{"formula": "BiCdSrH", "sg": "P4/nmm, #129", "xc": "PBEsol+D3(BJ)", "volume [Å3/atom]": 22}
{"formula": "Y₆AlMgC₂", "sg": "P4/mmm, #123", "case": "2/2 SL", "xc": "MACE-MPA-0 (machine-learned potential)", "volume [Å3/atom]": 24}
{"formula": "In₄TeS", "sg": "C2/m, #12", "case": "2/2 SL", "xc": "MS-PBEl", "remark": "doubtful: it includes the strain energy of another functional's geometry", "formation energy per atom [eV/atom]": -0.2}
{"formula": "GaSc₂S", "sg": "P6₃/mmc, #194", "xc": "LDA (VWN)", "average DOS within approximately ±0.4 eV of the Fermi level [states/eV per atom]": 0.558}
{"formula": "Cr2NiB2", "sg": "Immm", "xc": "r²SCAN-L", "average DOS within approximately ±0.4 eV of the Fermi level [states/eV per atom]": 0.652}
{"formula": "LaYTa2O8", "sg": "Cm", "case": "2 + 2 superlattice", "xc": "DFT-r2SCAN", "calculated band gap [eV]": 3.9}
{"formula": "Co₆TiTa", "sg": "I4mm, #107", "case": "1/1 SL", "xc": "DFT-PBEsol", "formation energy per atom [eV/atom]": -0.2}
{"formula": "Rh3Ir", "sg": "I4/mmm", "xc": "DFT-PBEsol", "formation energy per atom [eV/atom]": 0.0}
{"formula": "cubic perovskite NbSrO₃", "sg": "Pm3̄m, #221", "xc": "DFT-HSE06", "calculated band gap [eV]": 0.0}
{"formula": "Y2Ir2AlGa2", "sg": "Cm", "xc": "DFT-r2SCAN", "mean nearest-neighbor distance d_NN(Y) [Å]": 2.928}
{"formula": "VSe₂H", "case": "two-dimensional crystal, double layer, interlayer rotation 180°, Se at the H top site", "xc": "HSE06+D3", "EA [eV]": 4.1}
{"formula": "Pd₃Pt₄Fe", "sg": "I4/mmm, #139", "xc": "DFT-PBEsol", "remark": "doubtful", "average DOS within approximately ±0.4 eV of the Fermi level [states/eV per atom]": 1.129}
{"formula": "ZnBaO₂", "sg": "R3̄m, #166", "xc": "HSE06+BSE", "E_b (lowest direct exciton) [eV]": 1.648, "lowest dipole-allowed exciton energy [eV]": 3.463, "optical absorption threshold at 10 per micron [eV]": 3.331, "reflectivity at 589 nm [%]": 10.63, "real part of the complex refractive index at 589 nm": 1.967}
{"formula": "Ga₄P₂SbAs", "sg": "Cm, #8", "case": "1/1 SL", "xc": "DFT-r2SCAN", "volume [Å3/atom]": 23}
{"formula": "GaAlTa₆", "sg": "Amm2, #38", "case": "1/1 SL", "xc": "DFT-r2SCAN", "remark": "doubtful: two programs disagree under PBEsol", "imaginary refractive index (589 nm)": 3.376, "imaginary refractive index (193 nm)": 2.388}
{"formula": "V₅Nb₅Ta₂", "sg": "P2/c, #13", "case": "2/2 SL", "xc": "DFT-PBEsol", "formation energy per atom [eV/atom]": 0.0}
{"formula": "Sn₂Pb₂TeSSe₂", "sg": "Cm, #8", "case": "1/1 SL", "xc": "GLLB-SC", "hole effective mass m_h* harmonically averaged over directions [m0]": 0.311}
{"formula": "Cs3Rb3TeSe5", "sg": "P31m", "case": "1 + 1 superlattice", "xc": "mBJ", "optical absorption threshold at 10 per micron [eV]": 3.641, "reflectivity at 589 nm [%]": 9.847, "real part of the complex refractive index at 589 nm": 1.915, "imaginary refractive index (589 nm)": 0.006, "real part of the complex refractive index at 193 nm": 2.000, "imaginary refractive index (193 nm)": 1.088}
{"formula": "Li4AgAuSb2", "sg": "P-4m2", "case": "1 + 1 superlattice", "xc": "LAK", "remark": "doubtful: it includes the strain energy of another functional's geometry", "formation energy per atom [eV/atom]": -0.4}
{"formula": "Ti2CrWMn2", "sg": "P4mm", "case": "1 + 1 superlattice", "xc": "SCAN+rVV10", "volume [Å3/atom]": 13}
{"formula": "CoMnSi", "sg": "P6₃/mmc, #194", "xc": "DFT-HSE06", "average DOS within approximately ±0.4 eV of the Fermi level [states/eV per atom]": 0.230, "near-E_F spin polarization [%]": 2.32, "largest local magnetic moment (spin contribution) [μB]": 3.652, "observed": "CoMnSi (TiNiSi type, Pnma): ordered moment 2.6 μB (for Mn)"}
{"formula": "AlScAg₂O₄", "sg": "P2/c, #13", "case": "2/2 SL", "xc": "HISS", "calculated band gap [eV]": 3.8}
{"formula": "MoNbSe₄", "sg": "R3m, #160", "case": "1/1 SL", "xc": "r²SCAN+D3(BJ)", "formation energy per atom [eV/atom]": -0.9}
{"formula": "HfInN2", "sg": "P4/nmm", "case": "2 + 2 superlattice", "xc": "PET-OMat-S (machine-learned potential)", "formation energy per atom [eV/atom]": -0.7}